DFT results

Compound  Space group  experiment  Method  Strongest IR peak position [1/cm]  Absolute infrared intensity of the most intense band [km/mol]  Total IR intensity [km/mol]  max. polar LO freq. [1/cm]
Ag₄HfSe₄  I4̄2m  -  r2SCAN+rVV10 and r2SCAN  241  288  590  251
Sr2Zn2Sb2O  P63/mmc  -  r²SCAN  497  1524  3376  560
BaYCuSe3  Cmcm  -  r2SCAN+rVV10 and r2SCAN  150  473  1340  244
AgS₃ScSr  P2₁/m  -  r²SCAN  168  584  2837  346
CsGeS₄Sm  P2₁2₁2₁  -  r2SCAN+rVV10 and r2SCAN  236  294  1818  435
GeI₂La₂  P3̄m1  -  r2SCAN+rVV10 and r2SCAN  120  1601  2049  194
BaO₆PdSe₂  C2/c  -  r²SCAN  632  1845  4989  844
InAlP2  I-42d  -  r²SCAN  422  660  1820  471
K₃LiSi₄  Pnma  -  r²SCAN  464  390  1438  498
Al₁₀O₁₉Si₂  Pm  -  r²SCAN  480  1120  22311  1110
Suzuki-type Br₈Li₆Mg  -  -  r²SCAN  158  3786  4721  342
19H-SiC  P3m1  SiC (phase not stated): zone-centre LO phonon = 970 cm⁻¹ (infrared lattice spectrum)  r²SCAN  800  1649  2590  978
Cr₃InMg₂S₈  R3̄m  -  r2SCAN and HSE06  369  1255  5056  407
CoMgO₃  P1̄  -  r2SCAN+U and HSE06  527  1003  3493  733
B₁₂H₁₂Rb₂  Fm3̄  -  r²SCAN  2560  3908  4528  2576
SSeW  P3̄m1  -  r2SCAN+rVV10 and r2SCAN  252  15.0  20.9  429
CuO₁₆S₂Sb₆  P1̄  -  r2SCAN+rVV10 and HSE06  1100  2420  21196  1209
Sn4SeS3  Pm  -  r2SCAN+rVV10 and r2SCAN  174  1125  5178  293
FeMg₂O₄  Cmmm  -  r2SCAN+U and HSE06  456  1380  4070  741
BaO₃PdSr  Imm2  -  r²SCAN  555  1172  3959  645
CHo₂N₂O₂  P3̄m1  -  r²SCAN  2137  3518  7237  2233
V3(PO4)2  P21/c  -  r2SCAN+U and HSE06  1055  2303  8277  1171
AuO₆PtTe  C2/c  -  r2SCAN and HSE06  519  1343  4740  668
CaHO₉ScSi₃  P1̄  -  r²SCAN  2929  3007  14443  2982
Ag2SiSe3  Cmc21  -  r2SCAN+rVV10 and r2SCAN  308  414  1384  472
K₂O₃S  P3̄m1  -  r²SCAN  950  1450  2169  1024
Cu2Al2SeS3  C2  -  r²SCAN  437  746  2541  484
h-InMnO₃  P6₃cm  -  r2SCAN+U and HSE06  320  1718  4539  738
O₁₂TaY₆  R3̄  -  r2SCAN and PBEsol  317  5950  17783  584
N₂S₃Sm₄  C2/m  -  r²SCAN  561  3042  8939  672
IrNi₂O₆Zn  R3  -  r2SCAN+U and HSE06  485  4027  10807  688
AgF₁₂Nb₂  P1̄  -  r2SCAN+rVV10 and HSE06  596  995  5418  757